First-principles data

Q: What does r2SCAN+U give for SrMg30MnO32 [#123]?
A: The E_f is -3.0 eV/atom.

Q: What does r2SCAN meta-GGA give for In2Sn [#225]?
A: The E_f is 0.1 eV/atom.

Q: What does r2SCAN meta-GGA give for Rb2CaV2O7 [#14]?
A: The E_f is -2.7 eV/atom.

Q: What does r2SCAN meta-GGA give for ScMn4Ge6 [#121]?
A: The E_f is -0.1 eV/atom.

Q: What does r2SCAN+rVV10 give for C16H24MnN6O10S4 [P-1]?
A: The E_f is -0.4 eV/atom.

Q: What does r2SCAN meta-GGA give for ZrRh2Pt [#123]?
A: The E_f is -0.9 eV/atom.

Q: What does r2SCAN+U give for SrFe2IrO6(O2) [P-1]?
A: The E_f is -1.4 eV/atom.

Q: What does r2SCAN meta-GGA give for V3Cr3B4 [Amm2]?
A: The E_f is -0.5 eV/atom.

Task: estimate the r2SCAN+rVV10 result for Mo2TeSeS2 [#156].
Answer: E_f -0.7 eV/atom

Task: estimate the r2SCAN meta-GGA result for Ca6Al2Sb [#71].
Answer: E_f -0.4 eV/atom

Q: What does r2SCAN+rVV10 give for Y2ScTe2 [#127]?
A: The E_f is -1.2 eV/atom.

Task: estimate the r2SCAN meta-GGA result for Y4Fe2In5 [P2/m].
Answer: E_f -0.4 eV/atom

Task: estimate the r2SCAN+rVV10 result for Fr2Cd2S3 [#12].
Answer: E_f -1.1 eV/atom

Q: What does r2SCAN meta-GGA give for Sr2Mg3InSn4 [P-4m2]?
A: The E_f is -0.4 eV/atom.

Q: What does r2SCAN meta-GGA give for Sc3Mn2RhSi3 [#38]?
A: The E_f is -0.8 eV/atom.

Q: What does r2SCAN+rVV10 give for Mg2In3Bi4 [#12]?
A: The E_f is 0.0 eV/atom.